First-principles data

* Al8BC5 [R-3m]: r2SCAN bulk modulus B 160 GPa